Simulation summary

Rb2(H3PO4)(SeO4) (Pc) by r2SCAN+SOC => spin-splitting energy ΔE (VB) 0.00 meV, energy separation of the spin-split conduction bands 0.00 meV